silicon, Au_Si-Ga_Si pair, minimum-energy configuration at every charge state / r2SCAN meta-GGA / relaxation volume (charge state +1, electron reservoir at the VBM) 6.2 Å³ / trace of the relaxation volume tensor for q = +1, EF at the CBM 3.3 Å³ / lowest (most negative or least positive) strain derivative of the formation energy among defect orientations, (001) biaxial tension, charge state +1, Fermi level at the valence band maximum -56 meV/% / upper bound over defect orientations of the formation energy change per unit tensile biaxial strain in the (001) plane, charge +1, Fermi level at VBM -29 meV/% / lowest slope of formation energy vs. tensile strain among defect orientations, uniaxial stress along [110], charge +1, Fermi level at the valence band maximum -54 meV/% / max. dE_f/dε over orientations (uniaxial stress ∥ [110], tensile ε > 0, q = +1, EF = E_VBM) 1 meV/%
theta-alumina, Y_Al-V_Al pair, ground-state configuration along the migration path / r2SCAN meta-GGA (remark: a rival form or path lies close; not checked against measurements) / relaxation volume (charge state -3, electron reservoir at the VBM) 11.9 Å³ / trace of the relaxation volume tensor for q = -3, EF at the CBM -9.7 Å³
C-type yttrium oxide, Hf_Y-Si_Y pair, minimum-energy configuration at every charge state / r2SCAN meta-GGA (remark: not checked against measurements) / relaxation volume (charge state -1, electron reservoir at the VBM) -1.5 Å³ / trace of the relaxation volume tensor for q = -1, EF at the CBM -5.9 Å³
diamond-cubic Ge in Fd-3m, Se on Ge's site, in its lowest form at each charge / HSE06 hybrid DFT / Ω_rel at q = 0 14.7 Å³ / slope of the defect formation energy versus biaxial strain in the (001) plane (tensile positive) for charge state 0 -87 meV/% / dE_f/dε (uniaxial stress ∥ [110], tensile ε > 0, q = 0) -42 meV/%
Ti5Si3 in P63/mcm, H migration by the interstitial mechanism, at the highest saddle for diffusion in three dimensions, H next to 2 Si and 4 Ti / r2SCAN meta-GGA (remark: rough, from a coarse k-mesh) / defect relaxation volume 1.9 Å³
indium phosphide, Tc_In center, minimum-energy configuration at every charge state / DD-r²SCAN / relaxation volume (charge state +1, electron reservoir at the VBM) -12.2 Å³ / trace of the relaxation volume tensor for q = +1, EF at the CBM 1.9 Å³ / dE_f/dε_∥ ((001) biaxial strain, tension positive, charge state +1, EF = E_VBM) 49 meV/% / strain coefficient of the formation energy for uniaxial stress along [110], tension positive, charge state q = +1, EF = VBM 24 meV/%
rutile germanium dioxide, Ga_Ge-Ga_Ge pair, minimum-energy configuration at every charge state / DD-r²SCAN (remark: not checked against measurements) / relaxation volume (charge state -1, electron reservoir at the VBM) 6.6 Å³ / trace of the relaxation volume tensor for q = -1, EF at the CBM -1.7 Å³
bromellite (beryllium oxide), Cu_i center, ground-state configuration along the migration path / HSE06 hybrid DFT (remark: a rival form or path lies close; not checked against measurements) / Ω_rel at q = 0 18.6 Å³
rhombohedral perovskite lanthanum aluminate, Fe_Al center, minimum-energy configuration at every charge state / r2SCAN meta-GGA (remark: rough, as the host's stress is far from linear; not checked against measurements) / Ω_rel at q = 0 6.7 Å³
c-boron nitride, Zn_i center, ground-state configuration along the migration path / DD-r²SCAN (remark: not checked against measurements) / Ω_rel at q = 0 20.6 Å³
α-quartz silica in P3_221, trigonal, Ge_Si-Cu_i pair, minimum-energy configuration at every charge state / HSEsol (remark: not checked against measurements) / relaxation volume (charge state +1, electron reservoir at the VBM) 10.2 Å³ / trace of the relaxation volume tensor for q = +1, EF at the CBM 26.9 Å³ / dE_f/dε_∥ ((001) biaxial strain, tension positive, charge state +1, EF = E_VBM) -46 meV/% / lowest slope of formation energy vs. tensile strain among defect orientations, uniaxial stress along [100], charge +1, Fermi level at the valence band maximum -33 meV/% / max. dE_f/dε over orientations (uniaxial stress ∥ [100], tensile ε > 0, q = +1, EF = E_VBM) -12 meV/%
bixbyite indium oxide, Ge_In-Mg_In pair, minimum-energy configuration at every charge state / DD-r²SCAN (remark: not checked against measurements) / Ω_rel at q = 0 -14.8 Å³ / minimum dE_f/dε over defect orientations for biaxial tensile strain in the (001) plane, charge state 0 162 meV/% / maximum dE_f/dε over defect orientations for biaxial tensile strain in the (001) plane, charge state 0 175 meV/% / strain sensitivity of the defect formation energy under [110] uniaxial tensile stress, signed minimum over orientations (q = 0) 35 meV/% / rate of change of the formation energy with uniaxial-stress tensile strain along [110], q = 0, highest value over orientations 85 meV/%
gallium nitride, Mn_Ga-Li_i pair, minimum-energy configuration at every charge state / HSE06 hybrid DFT (remark: not checked against measurements) / relaxation volume (charge state +1, electron reservoir at the VBM) 6.1 Å³ / trace of the relaxation volume tensor for q = +1, EF at the CBM 12.2 Å³ / dE_f/dε_∥ ((001) biaxial strain, tension positive, charge state +1, EF = E_VBM) -135 meV/% / lowest slope of formation energy vs. tensile strain among defect orientations, uniaxial stress along [100], charge +1, Fermi level at the valence band maximum -85 meV/% / max. dE_f/dε over orientations (uniaxial stress ∥ [100], tensile ε > 0, q = +1, EF = E_VBM) -16 meV/%
monoclinic hafnium oxide in P2_1/c, monoclinic, In_Hf-V_O pair, minimum-energy configuration at every charge state / HSEsol (remark: not checked against measurements) / relaxation volume (charge state +2, electron reservoir at the VBM) 1.3 Å³ / trace of the relaxation volume tensor for q = +2, EF at the CBM 5.0 Å³
hafnon (hafnium silicate), P_Si-Si_Hf pair, minimum-energy configuration at every charge state / r2SCAN meta-GGA (remark: not checked against measurements) / Ω_rel at q = 0 -1.4 Å³
HZO in Pc, monoclinic, Si_Hf-Ta_Hf pair, ordered alloy, lowest-energy configuration for each charge state / r2SCAN meta-GGA (remark: not checked against measurements) / relaxation volume (charge state -1, electron reservoir at the VBM) 2.2 Å³ / trace of the relaxation volume tensor for q = -1, EF at the CBM 0.1 Å³ / dE_f/dε_∥ ((001) biaxial strain, tension positive, charge state -1, EF = E_VBM) -144 meV/% / strain coefficient of the formation energy for uniaxial stress along [100], tension positive, charge state q = -1, EF = VBM -63 meV/%